Calculated properties

[PBEsol ΔSCF on r2SCAN+rVV10 geometries] α-cristobalite SiO2(101) surface with 4.9 single silanol groups per nm², C atom (in C8H23HfN4; bonded to 3 H and N; C-N 1.45 Å; one of 2 alike) of the adsorbed product of the step O-Hf(NEtMe)3* + Me2NNH2 → O-Hf(NEtMe)2(NHNMe2)* + HNEtMe (earlier: Hf(NEtMe)4 binds at O-H and loses NEtMe as HNEtMe), θ = 0.61 nm⁻² (remark: not checked against measurements; the product may have lower forms): core-level C 1s binding-energy shift (relative to C bonded to 3 H and N in gaseous Me2NNH2, a mean over 2 such atoms) = -0.76 eV
[a mean-field microkinetic model on optB88-vdW//rev-vdW-DF2 (worse than guessing on published processes)] thermal ALD of NiAl on Al/Ni-terminated NiAl(110) from Ni(dmap)2, then AlI3, then H2, doses: 10 Pa for 2 s then 100 Pa for 10 s then 100 Pa for 10 s, with 5 s purges, dmap: 1-dimethylamino-2-propoxide (remark: this model missed its lab check; growth from the precursor alone may be false; the model has no sink for the precursor's carbon, so any that stays limits growth; saturation is unsure, as dense layers rebuild the surface; self-limited growth, off the film's composition, with solid Al2O3 favoured; not yet steady; growth that counts as self-limited may still rise with the dose): net Al loading per cycle at T = 300 °C = 3.4 atoms/nm², net Ni loading per cycle at T = 300 °C = 25 atoms/nm²
[HSE06 on r2SCAN+rVV10 geometries] unsupported 6-cation-layer (100) slab cleaved from ferroelectric o-HfO2 (Pca21), [001] polar axis, nitrogen replacing surface oxygen, 1 × (2 N for 3 O) per face per 25 Å² (remark: not checked against measurements; the k-mesh can miss a band edge): ionization energy averaged over both surfaces = 7.62 eV, mean electron affinity of the two faces = 3.14 eV
[DFT-r2SCAN] a-In–Ga–Zn–O with cation ratio In:Ga:Zn = 1:3:6, O atom (bonded to 1 Ga and 3 Zn; 3.59 Å from the defect) at interstitial H (charge -1; as a hydroxyl; nearest metals Zn at 2.6 Å, Zn at 2.6 Å, Zn at 2.6 Å, Ga at 2.7 Å and Zn at 2.7 Å) (remark: such values missed their lab check; a learned potential made the glass; metals trap two of the electrons, and in HSE06 such forms are almost never as stable as charge +1; includes a lasting rearrangement of the glass): C_Q (e²qQ/h) of ¹⁷O = -1.94 MHz, asymmetry parameter of the nuclear quadrupole interaction = 0.44
[rev-vdW-DF2] pristine W(110), band of the bend of CH bonded to two C and Ru (mixed with the C-C stretch of CH bonded to two C and Ru; the highest in wavenumber of 6 such; 2 modes per cell) at the reacting site after the step RuCp2 → Ru(C5H5)* + C5H5*, 1.1 nm² supercell (remark: not checked against measurements; the product may have lower forms): per-cell infrared absorption intensity for light polarized normal to the surface = 0.0 km/mol
[PBEsol on r2SCAN geometries] tungsten mononitride (WN) (Pm-3m), Pt_{N} center (remark: not checked against measurements): dissolution energy of Pt with bulk Pt and N2 as reference states = 4.29 eV
[HSE06 on r2SCAN geometries] elemental silicon (Si) (Fd-3m), Hf_Si at the perfect screw dislocation, Burgers vector 1/2⟨110⟩, line along ⟨110⟩, core structure: glide set, reconstructed with a double period, one defect per 15.4 Å of line (remark: the same calculation in r2SCAN missed its lab check): defect–dislocation interaction energy, attraction counted as positive, Fermi energy 0.22 eV above the valence band edge = 1.72 eV, defect–dislocation interaction energy, attraction counted as positive, Fermi energy 0.95 eV above the valence band edge = 1.72 eV
[DFT-r2SCAN] zinc-blende indium monophosphide (F-43m), Si_{In} center, charge +1, Td symmetry, local vibrational mode: the highest of 2 found about its light atoms, 3-fold degenerate (remark: further local modes may be missing): ν_harm = 412 cm^-1, harmonic wavenumber for a supercell of 64 lattice sites with single-k-point sampling = 410 cm^-1, harmonic vibrational frequency with silicon-30 substituted for the defect's silicon-28 atom = 404 cm^-1